First-principles data

transition-state theory on rev-vdW-DF2//r²SCAN+rVV10 (no better than guessing on published processes) predicts that the initial uptake of HfCl4 after the inhibitor iodoethane (100 Pa; a layer with a one-molecule gap in each cell wherever it stays) on clean W(110) vs. a-Si3N4 bearing 4.3 NH2/nm² and 4.3 NH/nm² (10 Pa precursor partial pressure) (remark: this method missed its lab check on sticking probabilities; first steps on ideal surfaces, not a film's selectivity; one patch of a glass that a learned potential made; the slab has a lower form; this approach missed its lab check on selectivity; uptake on Si3N4 may be too high; uptake on W(110) may be too high) has an orders of magnitude by which uptake on W(110) is faster than on Si3N4 at 150 °C of 0.0 and an orders of magnitude by which uptake on W(110) is faster than on Si3N4 at 250 °C of -0.2.